Task: estimate the DFT (LDA) result for MgCd3Zn2Te4S2 (#8) (remark: doubtful: it includes the strain energy of another functional's geometry).
Answer: formation energy referenced to the Cm phases of MgCd3Zn2S6 and MgCd3Zn2Te6 28.39 meV per atom

Q: What does DFT-HSE06 give for MgCd3Zn2Te5S (#8)?
A: The formation energy referenced to the Cm phases of MgCd3Zn2S6 and MgCd3Zn2Te6 is 43.12 meV per atom.